## rhombohedral F₃Mo in R3̄c
r2SCAN meta-GGA results
largest atomic moment: 1.68 μB
magnetisation: 0.00 T
lead of parallel spins over the best other order: -40 meV per magnetic atom
measured: ordered moment = 3 μB (distorted ReO3 type, for Mo)

## Zr2Fe2Ge2C in C2/m
r2SCAN meta-GGA results
largest atomic moment: 2.25 μB
magnetisation: 0.00 T
size of the spin polarisation at Fermi level: 0.00 %
lead of parallel spins over the best other order: -32 meV per magnetic atom